Computed values

We ran PET-OMAD-S (machine-learned potential) on CaZrN2 (R-3m) (P2/m order with 50% unlike pairs) and found that its volume is 13.0 Å3/atom.